Task: estimate the PBEsol result for the band of the umbrella of CH3 bonded to C (3 modes per cell) at the reacting site after the step O-HfCl3* + tBuOH → O-HfCl2(OtBu)* + HCl (earlier: HfCl4 binds at O-H and loses Cl as HCl) on Q³ α-cristobalite SiO2(101) surface (4.9 SiOH nm⁻²) (1.6 nm² cell) (remark: not checked against measurements; the product may have lower forms; rough, from few k-points).
Answer: absolute IR intensity A per cell (E ∥ surface, both directions summed) 56 km/mol